{"formula": "reconstructed clean monoclinic HfO2(001) after O → 2 F replacement at a density of 2.8 per nm²", "case": "recoil ejection of HfF3 from the surface, 30.52 eV outward normal kick, whole HfF3 moiety with shared ligands, anchored by 4 Hf-O and 3 F-Hf bonds, Hf 1.60 Å below the highest atom, 1.06 nm² cell, 0 K, 1 trajectory", "xc": "r²SCAN molecular dynamics", "force on the HfF3 group directed back towards the surface at 92.49 fs [eV/Å]": 2.79, "force on the HfF3 group directed back towards the surface at 109.76 fs [eV/Å]": 2.22, "force on the HfF3 group directed back towards the surface at 129.3 fs [eV/Å]": 2.90, "force on the HfF3 group directed back towards the surface at 148.64 fs [eV/Å]": 2.71, "force on the HfF3 group directed back towards the surface at 173.13 fs [eV/Å]": 2.67, "force on the HfF3 group directed back towards the surface at 197.13 fs [eV/Å]": 1.92}